Simulation summary

| Formula | Space group | Case | Functional | Remark | Result |
|---|---|---|---|---|---|
| rhombohedral LaAlO3 | R-3c | N on O's site next to a vacancy of La, charge +1, C1 symmetry, local vibrational mode: the highest of 2 found about its light atoms | DFT-r2SCAN | its lab check passed, but had no case like this | harmonic wavenumber 1045 cm-1; harmonic wavenumber (¹⁵N in place of ¹⁴N at the defect's N) 1024 cm-1 |
| single Zn adatom on suspended single-layer 1H-MoS₂ in which one vertical S pair is replaced by O | - | - | r2SCAN+rVV10 | this method missed its lab check | binding energy (at its deepest site, against the free atom, positive if bound) 0.33 eV; energy relative to the free atom (at the transition state for passing through) 4.56 eV; energy relative to bulk Zn (at its deepest site) 1.35 eV; energy relative to bulk Zn (at the transition state for passing through) 6.24 eV; energy relative to an adatom on the pristine sheet (at its deepest site) -0.14 eV; energy relative to an adatom on the pristine sheet (at the transition state for passing through) 4.75 eV |
| divanadium nitride (V₂N) | P3̄1m | O bound to the N vacancy, the lowest of the inequivalent N sites, O next to 6 V, including the vacancy's formation, O taken from H2O with release of H2, removed N referred to the pure element | r2SCAN+rVV10 on rescaled r2SCAN geometries | not checked against measurements | solution energy (without zero-point energy) 1.68 eV; solution energy (with zero-point energy from r2SCAN) 1.47 eV |
| H₃PO₄-mediated Zr–O bond scission in the ZrO₂ model cluster Zr(OH)₃-OZr(OH)₃ in water | - | 6 further explicit waters, etchant at 1 mol/L, a path on which the metal first binds the new group | PBE0-D3(BJ)/SMD//B3LYP-D4 | this method missed its lab check; the change with temperature is unreliable; the metal has fewer neighbors than in many solids, so may react far more easily than its film; the metal may hold too few waters; ωB97M-V's barriers on metals are below measured ones; forms with a further bridge, which can be much lower, were left out | log10 of the Eyring rate per bond in s⁻¹ (80 °C, 1 mol/L of etchant) 4.6; log10 of the Eyring rate per bond in s⁻¹ (160 °C, 1 mol/L of etchant) 6.0 |
| cubic yttrium sesquioxide | - | Si_Y-Ge_Y, charge -2, C1 symmetry, local vibrational mode: the highest of 3, mainly a stretch of O-Si | RPBE at r2SCAN's lattice | its lab check passed, but had no case like this | harmonic wavenumber 826 cm-1 |
| reaction Al(N(CH3)2)(dmap)* → Al(N(CH3)2)* + dmap* on Al/Cu-terminated θ-CuAl2(101) | - | dmap: 1-dimethylamino-2-propoxide | RPBE//rev-vdW-DF2 | DFT didn't follow the whole path | activation barrier from the adsorbed reactant 1.11 eV |
| the reaction ZrCl4* + SiI3* → ZrCl3* + SiClI3* on Si-terminated ZrSi2(021) (axes c < a < b) | - | - | RPBE//rev-vdW-DF2 | close to its periodic image, so may depend on the cell's size; only an estimate, as no saddle converged; further bonds break past the saddle | activation barrier from the separately adsorbed reactants 1.00 eV |
| the reaction OC(O)CHCO* → CHC(O)O* + CO* on Rh(100) | - | - | r2SCAN+rVV10//rev-vdW-DF2 | the same calculation in rev-vdW-DF2 missed its lab check | activation barrier from the adsorbed reactant 1.09 eV |
| amorphous In-Zn oxide (In:Zn = 1:1) | - | O atom (neighbours In at 2.08 Å (which has 6 O), In at 2.15 Å (6 O), In at 2.17 Å (6 O), In at 2.59 Å (6 O)), defect-free, quenched sample 5, 1 eV broadening, energy scale calibrated to ZnO's measured peak | LAK with a full core hole on r2SCAN geometries | such values missed their lab check; a learned potential made the glass | onset of the O K-edge absorption (where the cross-section reaches 0.25 Mb) 531.15 eV; centroid of the O K-edge absorption (over 528 to 548 eV) 538.20 eV; peak energy of the O K-edge absorption (1st of 4 peaks) 532.7 eV; peak energy of the O K-edge absorption (2nd of 4 peaks) 537.8 eV; peak energy of the O K-edge absorption (3rd of 4 peaks) 544.1 eV; peak energy of the O K-edge absorption (4th of 4 peaks) 546.7 eV |
| short-circuited TiN(111)/Hf₀.₅Zr₀.₅O₂(001)/TiN(111) capacitor with a polar Pca2_1 film and Ti-terminated electrodes | - | 8 cation planes thick, ordered alloy, rock-salt TiN strained to fit the film, single domain, polarization counted from cubic fluorite, with Al in place of all the outermost cations and 1/2 O removed for each outermost cation at its top interface, polarized toward the top interface, at the interface that the polarization points away from | r2SCAN+rVV10 | not checked against measurements; an interface reacted | areal density of contacts from the film's Hf to the electrode's Ti 12.6 per nm²; shortest length of contacts from the film's Hf to the electrode's Ti 2.93 Å; mean length of contacts from the film's Hf to the electrode's Ti 3.40 Å |
| TiN(111)-Ti termination, bare | - | etch step CH3F(g) → CH3 (on 3 Ti) + F (on 3 Ti) (CH3F breaking its C-F bond), 0.93 nm² cell | transition-state theory on rev-vdW-DF2//r2SCAN+rVV10 | not checked against measurements; its electronic state is in doubt; r2SCAN+rVV10's magnetism here may be an artefact | log10 of the rate of crossing the barrier in s⁻¹ (from the gas at 1 Torr, per free site, 600 °C) 4.8; log10 of the rate constant of crossing the barrier in s⁻¹ (from the adsorbed state, 25 °C) 11.0; log10 of the rate constant of crossing the barrier in s⁻¹ (from the adsorbed state, 250 °C) 11.9 |
| Hf_Zn-doped MgZnO₂ (Pmc21) at 12.5% site fraction, 2.6×10²¹ Hf/cm³ | - | ordered alloy, periodic array of neutral dopants, at the undoped r2SCAN lattice, no spin-orbit coupling | LAK on r2SCAN geometries | not checked against measurements; the host is distorted throughout the cell; the conduction band edge is ill-defined | shift on doping of the lowest level into which the conduction band edge splits -0.949 eV; spectral weight of the lowest level into which the conduction band edge splits 54 %; shift on doping of the second-lowest level into which the conduction band edge splits 1.378 eV; spectral weight of the second-lowest level into which the conduction band edge splits 36 % |
| hydrogenated amorphous Si network (H₁₂Si₁₀₈) in which 10% of the atoms are H | - | reaction Si-Si + HBr → Si-Br + H-Si of one molecule with one Si-Si bond, at one 2.33 Å bond picked for a low transition state, with the attacked Si bonded to 4 Si, and the leaving Si to 4 Si at angles of 89°, 111° and 134° to the bond, with the molecule beside it, before it reacts | r2SCAN+rVV10 | a learned potential made the glass | distance from the attacked Si to the leaving Si 2.35 Å; distance from the attacked Si to the molecule's Br 3.54 Å; distance from the molecule's Br to the transferred H 1.46 Å; distance from the leaving Si to the transferred H 2.49 Å |
| amorphous indium zinc oxide with an atomic In:Zn ratio of 2:1 | - | In atom (bonded to 4 O; 3.82 Å from the defect) at an O vacancy with one H 2.7 Å away (charge -1; as H on metal; the missing O was bonded to 3 In and 1 Zn; the metals nearest to the vacant site are In at 1.5 Å, In at 2.1 Å, Zn at 2.2 Å, In at 2.4 Å and In at 3.7 Å) | DFT-r2SCAN | such values missed their lab check, which had only other elements; a learned potential made the glass; it may ionize in a larger cell; metals trap two of the electrons, and in HSE06 such forms are almost never as stable as charge +1; the sign means little, as η is near 1 | quadrupole coupling C_Q of ¹¹⁵In -247 MHz; field-gradient asymmetry η 0.91 |
| adatom-reconstructed clean Ge(111)-2×2 | - | reaction GeH3Cl(g) → GeH3* + Cl* (dissociative adsorption; GeH3 goes to the Ge rest atom and Cl to the Ge adatom) at an adatom and the nearest rest atom (bare Ge and bare Ge), 1.66 nm² cell | rev-vdW-DF2//r2SCAN+rVV10 | r2SCAN+rVV10 missed its lab check on barriers | activation barrier (from the adsorbed state) 0.22 eV; transition-state energy (relative to the separated reactants) -0.13 eV; reverse barrier 1.02 eV; overall barrier (largest rise from any state to a later one) 0.22 eV |
| amorphous gallium zinc oxide with an atomic Ga:Zn ratio of 1:5 | - | O atom (bonded to 4 Zn; 2.78 Å from the defect) at an O vacancy holding two H (charge 0; as two H on metals; the missing O was bonded to 4 Zn; nearest metals Zn at 1.6 Å, Zn at 2.1 Å, Zn at 2.1 Å, Zn at 2.7 Å and Zn at 3.5 Å) | HSE06 on r2SCAN geometries | such values missed their lab check; a learned potential made the glass; includes a lasting rearrangement of the glass | quadrupole coupling C_Q of ¹⁷O -1.12 MHz |